crystal	symmetry	system	method	remark	lattice contribution to the thermal conductivity at 300 K with 1 × 10¹⁷ defects per cm³ [W m-1 K-1]	κph (T = 300 K, n_def = 1 × 10¹⁸ cm⁻³) [W m-1 K-1]	phonon contribution to the thermal conductivity at 300 K with 1 × 10¹⁹ defects per cm³ [W m-1 K-1]	phononic thermal conductivity at 300 K with 1 × 10²⁰ defects per cubic centimeter [W m-1 K-1]
4H-SiC	P63mc	Hf_{Si}, 4H polytype, quasi-cubic (k) Si site, neutral, averaged over directions	PBEsol (partly with r2SCAN force constants) + T-matrix and Boltzmann transport	the same calculation in r2SCAN missed its lab check; from a small supercell, whose images affect the defect strongly	418	381	278	127